ferroelectric orthorhombic hafnium oxide, W-on-Hf substitution, net magnetization 2 μB (q = 0), 3 μB (q = -1) by r2SCAN (remark: this method missed its lab check) -> (0/−) thermodynamic transition level above the valence band edge 4.10 eV, (0/−) thermodynamic transition level below the conduction band edge 0.84 eV
amorphous indium gallium oxide with an atomic In:Ga ratio of 2:1, metal atom (of those within 4 Å) whose 1s level changes most at an O vacancy (charge +2) by HSE06 on r2SCAN geometries (remark: such values missed their lab check, which had only other elements; a learned potential made the glass; some sites include a lasting rearrangement of the glass) -> 21-site mean of the magnitude of C_Q = eQV_zz/h for In-115 where the atom in question is In 283 MHz, smallest ¹¹⁵In NMR quadrupolar coupling magnitude C_Q among 21 sites where the atom in question is indium 77 MHz, maximum magnitude of the ¹¹⁵In quadrupolar coupling constant C_Q over 21 In sites 501 MHz, site-to-site variation in the absolute ¹¹⁵In quadrupole coupling constant C_Q (1σ, 21 indium sites) 93 MHz, mean absolute ¹¹⁵In NQCC (C_Q) for the 4 sites with 4 O in the first coordination shell 356 MHz, mean absolute ¹¹⁵In NQCC (C_Q) for the 12 sites with 5 O in the first coordination shell 293 MHz
rhombohedral lithium niobate (R3c), Pt-on-Li substitution, chemical potentials referenced to the elemental phases by rev-vdW-DF2 with HSE06 band edges (remark: not checked against measurements) -> E<sub>form</sub> (E<sub>F</sub> at midgap) 3.91 eV, most stable charge state with the Fermi level at midgap 3 e
SiOCN (amorphous, 11 at% H, model formula Si<sub>40</sub>O<sub>40</sub>N<sub>18</sub>C<sub>10</sub>H<sub>14</sub>), one triplet O2 molecule, at one cell's bottleneck, in a ring of 12 Si, 5 C, 4 N and 3 O atoms, centred 1.34 Å from the nearest atom of the undisturbed glass, closest contact O to H 2.14 Å by PBE0-D3(BJ) on r2SCAN+rVV10 geometries (remark: not checked against measurements; the glass is a bond-switching model; the search can miss sites where the gas takes an electron or reacts; the barrier is only a lower bound for its path) -> permeation barrier (highest point on the lowest-barrier path through the glass, relative to the free gas) 0.61 eV, bottleneck energy of the easiest diffusion path through the glass, relative to the most stable site 0.87 eV
hydroxyl-terminated α-Al<sub>2</sub>O<sub>3</sub>(0001) at a bridging OH coverage of 15.3 nm⁻², I atom (in HfI3; bonded to Hf; accepting an H bond from O; one of 3 alike) of the adsorbed product of the step O-H* + HfI4 → O-HfI3* + HI, θ = 0.73 nm⁻² by HSE06 ΔSCF on r2SCAN+rVV10 geometries (remark: its lab check passed, but had no case like this; the product may have lower forms) -> binding energy E<sub>b</sub> of the iodine 3d5/2 level with respect to the vacuum level of the surface without adsorbates (calibrated to one measured line) 623.37 eV
amorphous gallium zinc oxide with an atomic Ga:Zn ratio of 2:1, O atom (bonded to 2 Ga and 1 Zn; 3.57 Å from the defect) at interstitial H (charge +1; as a hydroxyl; nearest metals Ga at 2.3 Å, Zn at 2.6 Å, Zn at 2.6 Å, Ga at 3.0 Å and Zn at 3.3 Å) by LAK on r2SCAN geometries (remark: such values missed their lab check; a learned potential made the glass; the sign means little, as η is near 1) -> ¹⁷O quadrupolar coupling constant C_Q -3.87 MHz
non-crystalline In–Ga–Zn oxide with [In]:[Ga]:[Zn] = 5:1:6, hydroxyl's H at interstitial H (charge -1; with two electrons trapped on metals) by r2SCAN (remark: such values missed their lab check, which had only other elements; a learned potential made the glass; most sites may ionize in a larger cell; some sites aren't minima in HSE06; most sites include a lasting rearrangement of the glass; most sites are probably less stable than at charge +1) -> mean magnitude of the ²H quadrupolar coupling constant C_Q over 31 sites 0.246 MHz, magnitude of the ²H NQCC C_Q, lowest of 31 sites 0.153 MHz, maximum magnitude of the ²H quadrupolar coupling constant C_Q over 31 sites 0.296 MHz, 1σ dispersion in the magnitude of C_Q (e²qQ/h) for ²H over 31 sites 0.041 MHz, arithmetic mean of the ²H C_Q magnitudes at the 6 sites where the O carrying the H is bound to 2 In and 1 Zn 0.236 MHz, size of the quadrupole coupling C_Q of ²H (mean over the 4 sites where its O is bonded to 1 In, 1 Ga and 1 Zn) 0.259 MHz
Ti (P63/mmc), Hf migration by the vacancy mechanism, on Ti's site, paired with a vacancy of Ti by r2SCAN (remark: this method missed its lab check on differences between solutes; a structure wasn't relaxed in its final electronic state) -> activation energy for diffusion including vacancy formation, thermal equilibrium vacancies 2.74 eV, E<sub>a</sub> for diffusion at constant c<sub>v</sub> 0.40 eV
(0001)-oriented InN with a surface that is 2×2 reconstructed with N adatoms and otherwise covered by adsorbed hydrogen, reaction Cl* + H* → HCl(g) (recombinative desorption) at an adatom and the nearest rest atom (N-H and In-Cl), periodic surface cell, 1.30 nm² by HSE06-D3(BJ)//r2SCAN+rVV10 (remark: not checked against measurements; a structure isn't fully relaxed) -> ΔE<sub>rxn</sub> (separated products) 4.48 eV
the reaction cyclo[C(CH3)(NCH3)N(CH3)SiH]* → SiHC(CH3)(NCH3)2* on Ni/Si-terminated NiSi(010) (axes b < a < c) by harmonic transition-state theory on r2SCAN+rVV10//rev-vdW-DF2 (remark: the same calculation in rev-vdW-DF2 missed its lab check on barriers) -> log10 of the forward rate constant in s⁻¹ at 200 °C 10.2, log10 of the forward rate constant in s⁻¹ at 300 °C 10.7, log10 of the forward rate constant in s⁻¹ at 400 °C 11.1, common logarithm of the rate constant of the back reaction in s⁻¹ at 300 °C 9.1
splitting of the silicon–hydrogen bond of Si(SiH<sub>3</sub>)<sub>3</sub>–H (a cluster mimicking silicon) by the F⁻ anion in water, no additional explicit H2O molecules, 1 mol/L etchant, associative route by r2SCAN-D4/SMD//B3LYP-D4 (remark: this method missed its lab check; rough, as its top isn't a saddle; with so few waters the barrier may be far off) -> Gibbs free energy barrier at 25 °C (largest rise from the reactants or any preceding minimum) 99.0 kJ mol⁻¹, log10 of the reaction rate per bond in 1/s from the Eyring equation at 25 °C with 1 M etchant -4.5
Si2N2O (Cmc21), Ni migration by the interstitial mechanism, path: the lowest for long-range travel along one line, charge 0 by DD-r2SCAN (remark: a rival form or path lies close; not checked against measurements) -> lowest principal component of the activation elastic dipole tensor, transition state minus the orientation average of the ground state (positive if the crystal expands) 0.6 eV, middle principal value of the elastic dipole difference between the transition state and the orientational average of the ground state, positive for expansion 2.6 eV, maximum eigenvalue of the elastic dipole difference P<sub>saddle</sub> − ⟨P<sub>gs</sub>⟩, with ⟨ ⟩ the average over orientations (positive = expansive) 4.4 eV
cubic RuTi (Pm-3m), Ir diffusion by exchange with a vacancy, replacing ruthenium, with a ruthenium-site vacancy as its partner by optB86b-vdW on r2SCAN geometries (remark: not checked against measurements) -> impurity–vacancy binding energy (positive if attractive) 0.12 eV
bare Al(111) substrate, ordered monolayer of the phosphonic acid C12H24F3O3P (R-PO(OH)2 → RPO3H* + ½ H2, R = 12,12,12-trifluorododecyl), 4.15 molecules/nm², 2 per cell by rev-vdW-DF2 (remark: this kind of calculation missed its lab check) -> SAM thickness (uncoated surface's top atom to molecules' top atom, H atoms excluded) 15.9 Å
cubic yttrium oxide (Ia-3), Zr-on-Y substitution, 6-fold O-coordinated Y site, mean distance 2.28 Å, total magnetic moment 1 μB for q = 0 and 0 μB for q = -1, metastable configuration for q = -1 by r2SCAN (remark: from an extrapolated curve; such values missed their lab check) -> Franck–Condon energy E<sub>FC</sub> in final charge state -1, from the ground-state geometry of initial charge state 0 0.77 eV, Huang–Rhys factor S for relaxation in charge state -1 from the geometry of charge state 0 21
amorphous indium gallium oxide with an atomic In:Ga ratio of 1:1, O atom (bonded to 3 Ga at 1.89 to 1.98 Å), pristine structure from quench run 7 by LAK on r2SCAN geometries (remark: such values missed their lab check; a learned potential made the glass) -> ¹⁷O quadrupolar coupling constant C_Q 5.62 MHz
zinc selenide, pair made of a Se monovacancy and an In-on-Zn substitution, charge -1, atom: In with 3 Zn at 2.73 to 3.24 Å and 3 Se at 2.79 to 3.05 Å, part of the defect by r2SCAN -> ground-state q<sub>Bader</sub>(In) 0.64 e
adsorbate-free Rh(111), adsorbed product of the step Ni(CO)4 → Ni(CO)3* + CO*, θ = 1.01 nm⁻² by r2SCAN on r2SCAN+rVV10 geometries (remark: the product may have lower forms) -> WF after adsorption 5.76 eV
amorphous indium gallium oxide with an atomic In:Ga ratio of 1:2, Ga atom (bonded to 4 O; 2.85 Å from the defect) at an O vacancy holding two H (charge +2; as one H on metal and a hydroxyl; the missing O was bonded to 2 Ga; nearest metals Ga at 1.8 Å, Ga at 2.0 Å, Ga at 2.7 Å, In at 3.3 Å and In at 3.5 Å) by r2SCAN (remark: not checked against measurements; a learned potential made the glass; without the cell's charged background, about 0.2 eV higher per unit of positive charge; with the core hole its sign may differ) -> initial-state Ga 1s core-level binding energy shift relative to the Ga average in the defect-free film 0.63 eV, initial-state ΔBE(Ga 1s) vs. the same atom without the defect 0.49 eV
gaseous VO(OMe)2, name: dimethoxooxovanadium by G0W0@ωB97X-D3(BJ)//ωB97X-D3(BJ) (remark: not checked against measurements) -> binding energy of occupied level 7 counted down from the HOMO, degenerate levels counted once 12.4 eV, binding energy of occupied level 8 counted down from the HOMO, degenerate levels counted once 12.8 eV, binding energy of occupied level 9 counted down from the HOMO, degenerate levels counted once 15.5 eV, binding energy of occupied level 10 counted down from the HOMO, degenerate levels counted once 15.6 eV, binding energy of occupied level 11 counted down from the HOMO, degenerate levels counted once 15.7 eV, binding energy of occupied level 12 counted down from the HOMO, degenerate levels counted once 15.8 eV
wurtzite ZnO (P63mc), S on O's site next to a vacancy of O, net spin 1 μB at charge +1 and 0 μB at charge 0 by DD-r2SCAN (remark: one charge is never the lowest (negative U); such values missed their lab check) -> Franck–Condon energy E<sub>FC</sub> in final charge state +1, from the ground-state geometry of initial charge state 0 1.10 eV, Huang–Rhys factor S for relaxation in charge state +1 from the geometry of charge state 0 62, accepting-mode phonon energy ħΩ for charge state +1, along the +1/0 configuration coordinate 15 meV, Franck–Condon energy E<sub>FC</sub> in final charge state 0, from the ground-state geometry of initial charge state +1 1.12 eV, Huang–Rhys factor S for relaxation in charge state 0 from the geometry of charge state +1 49, accepting-mode phonon energy ħΩ for charge state 0, along the +1/0 configuration coordinate 20 meV
polar orthorhombic Hf<sub>0.5</sub>Zr<sub>0.5</sub>O<sub>2</sub>(111) thin film (space group Pca2_1) with iridium (111) top and bottom electrodes shorted together, 6 cation planes thick, ordered alloy, fcc Ir strained to fit the film, abrupt single-domain model, polarization counted from cubic fluorite, with 1 O added for each outermost cation at its top interface, polarized away from the top interface by RPBE on r2SCAN+rVV10 geometries (remark: not checked against measurements) -> electric field in the film perpendicular to the interfaces (positive in the polarisation direction) -5.5 MV/cm
O monovacancy near the interface of SnO(001) capped with amorphous Al<sub>2</sub>O<sub>3</sub>, 2.7 Å deep in SnO, measured from interface 1 by HISS (remark: one site in one model; shallow levels aren't counted; includes a wider rearrangement of the stack; a lower state of another sort isn't counted) -> stable charge state q for E<sub>F</sub> anywhere in the SnO band gap 2 e
am-InGaZnO<sub>4</sub> with a surface OH concentration of 6.9 per nm², C atom (in C4H13N2OSn; bonded to 3 H and N; C-N 1.48 Å; one of 2 alike) of the adsorbed product of the step O-Sn(NMe2)3* + H2O → O-Sn(NMe2)2(OH)* + HNMe2 (earlier: Sn(NMe2)4 binds at O-H and loses NMe2 as HNMe2), θ = 0.86 nm⁻² by PBEsol ΔSCF on r2SCAN+rVV10 geometries (remark: not checked against measurements; one small patch, and a learned potential made the glass; the surface is metastable, as it has a lower form; the product may have lower forms) -> carbon 1s binding energy minus that of carbon bonded to 3 hydrogen atoms and one nitrogen atom in gaseous Sn(NMe2)4 -0.81 eV